First-principles data

Task: estimate the r2SCAN meta-GGA result for Ba3MgO4 (barium magnesium oxide) (Amm2).
Answer: formation energy from the elements -2.59 eV/atom

Task: estimate the r2SCAN+rVV10 result for NbNiAs (niobium nickel arsenide) (Pnma).
Answer: formation energy from the elements -0.62 eV/atom

Q: What does r2SCAN+rVV10 give for ordered CdTe0.2S0.8 (I-4)?
A: The formation energy from the elements is -0.72 eV/atom.

Task: estimate the r2SCAN meta-GGA result for pyrite-type NiAs2.
Answer: formation energy from the elements -0.26 eV/atom

Q: What does r2SCAN meta-GGA give for B82-Zr2Al (P63/mmc)?
A: The formation energy from the elements is -0.39 eV/atom.

Q: What does r2SCAN meta-GGA give for awaruite (FeNi3)?
A: The formation energy from the elements is -0.13 eV/atom.

When BN (F-43m) is measured, the formation enthalpy is -266.8 kJ/mol (cubic (c-BN), 298 K, fluorine combustion calorimetry).
Q: What does r2SCAN meta-GGA give for BN (F-43m)?
A: The formation energy from the elements is -1.32 eV/atom.

Task: estimate the r2SCAN meta-GGA result for FeTi4S8 (iron titanium sulfide) (C2/m).
Answer: formation energy from the elements -1.43 eV/atom